First-principles data

[r2SCAN+rVV10] hydroxylated β-Ga₂O₃ substrate, (010) face, OH site density 5.8 nm^-2 (terminal) and 5.8 nm^-2 (bridging), reaction OH* + AcOH → OAc* + H2O (surface group's replacement), surface supercell of 1.37 nm²: transition-state interatomic distance of the H–O bond made in the reaction = 1.20 Å, transition-state interatomic distance of the Ga–O bond made in the reaction = 2.04 Å, transition-state interatomic distance of the O–H bond broken in the reaction = 1.21 Å, transition-state interatomic distance of the Ga–O bond broken in the reaction = 1.98 Å, lower bound on the imaginary vibrational wavenumber of the transition state = 110 cm-1